Computed values

- bare (10$\bar{1}$0) β-Si$_{3}$N$_{4}$, surface Si atom (bonded to 3 N, and to Cl of the adsorbate; 0.4 Å above the adsorbate-free surface's top heavy atom) beside reacted SiMe3Cl (split into C3H9Si (on N) and Cl (on Si)), surface coverage 0.76 nm⁻²: r²SCAN on r²SCAN+rVV10 geometries (remark: other products may be lower) Bader charge of Si (ground state) 3.06 e, Bader charge of Si (with the core hole, counting its charge) 2.92 e
- bare TiN(100), Si atom (bonded to C and 3 Cl, and to N of the surface) of intact adsorbed SiMeCl3, coverage 0.86 per nm²: r²SCAN on r²SCAN+rVV10 geometries (remark: at best metastable, as a reacted form is lower) Bader charge of Si (ground state) 2.79 e, Bader charge of Si (with the core hole, counting its charge) 1.87 e, adsorbate's gain of Bader electrons with the core hole (which overstates the charge transfer) 1.04
- PtAl2 [Fm-3m], Si on Al's site: DFT (r2SCAN) Bader charge of Si 0.78 e, magnetic moment of Si 0 μB, relaxation volume -2.7 Å³, shortest Si-Pt distance 2.49 Å, shortest Si-Al distance 2.95 Å
- Si0.5Ge0.5(100)-(2×1), with one Cl on each dimer atom, surface Si atom (bonded to Cl and Ge, and to 2 O of the adsorbate; 1.2 Å below the adsorbate-free surface's top heavy atom) beside reacted O3 (split into 2 × O (on Si) and O (on Ge and Si)), coverage 0.82 per nm²: r²SCAN on r²SCAN+rVV10 geometries (remark: one random arrangement of the alloy; other products may be lower) Bader charge of Si (ground state) 2.53 e, Bader charge of Si (with the core hole, counting its charge) 2.19 e